First-principles data

crystal  symmetry  system  functional  workfunction [eV]
LiSc3Rh4  R-3m, No. 166  (0001) surface  r2SCAN  3.39